Simulation summary

tetragonal Ca2ScPt7P3 (I-4m2, No. 119) / vdW-DF-cx (remark: doubtful: it includes the strain energy of another functional's geometry) / heat of formation -1.06 eV atom⁻¹